Simulation summary

Crystal, Space group, System, Functional, Result
NiSi (nickel monosilicide), #59, -, MS2, density of states N(E) averaged over approximately E_F ± 0.2 eV 0.259 states/eV per atom; average band velocity magnitude at E_F 6.020 10⁵ m/s
Ru3Ni3P4, #25, "ε_[001] = +1.6%, uniaxial", PBE, average volume per atom 13.0 A^3/atom